Task: estimate the DFT-LDA result for Rb$_{2}$AgCrI$_{6}$ (P$\bar{3}$m1, trigonal) (spins ferromagnetic).
Answer: magnetization M 0.30 μB/atom

Task: estimate the hybrid DFT (HSE06) result for Cs$_{2}$MoI$_{6}$ (P$\bar{3}$m1, trigonal).
Answer: magnetization M 0.22 μB/atom

Q: What does LDA (VWN) give for Ni$_{2}$Cu (P$\bar{3}$m1, trigonal) (+0.75% biaxial strain in the (0001) plane)?
A: The magnetization M is 0.29 μB/atom.

Q: What does DFT (PBEsol) give for KMnF$_{3}$ (I4/mcm, tetragonal) (+3% uniaxial strain along [001]) (remark: not the ground state)?
A: The magnetization M is 1.00 μB/atom.

Q: What does DFT (r2SCAN) give for Co$_{8}$Ge (I4/mmm, tetragonal)?
A: The magnetization M is 1.50 μB/atom.

Q: What does PBEsol+SOC give for FeIrAs (P$\bar{6}$2m, hexagonal)?
A: The magnetization M is 0.74 μB/atom.

Q: What does HISS give for VPt$_{2}$S$_{6}$ (R$\bar{3}$, rhombohedral) (spins alternating (10-10) planes)?
A: The magnetization M is 0.00 μB/atom.

Q: What does MGGAC give for MnFeCo$_{2}$Pb$_{2}$ (Pmc2$_{1}$, orthorhombic)?
A: The magnetization M is 1.57 μB/atom.